t-Hf0.5Zr0.5O2 (100) slab in vacuum (P42/nmc, 8 cation layers), Miller indices referred to a 3.6 × 3.6 × 5.2 Å cell, alternating Hf and Zr planes, 1×2 supercell, clean surfaces; r²SCAN+rVV10 (remark: not checked against measurements; it may have no barrier to the lower form; only metastable); average bond distance in metal layer 7 counting from the face with the higher vacuum energy 2.139 angstrom; average bond distance in metal layer 8 counting from the face with the higher vacuum energy 2.115 angstrom